DFT results

[r²SCAN] tetragonal ordered La₂Mg₀.₅Zn₀.₅ (space group P4/mmm, no. 123): states at the Fermi level per eV per atom of its element (La 5d) = 0.71, states at the Fermi level per eV per atom of its element (La 4f) = 0.085, states at the Fermi level per eV per atom of its element (Zn 3d) = 0.009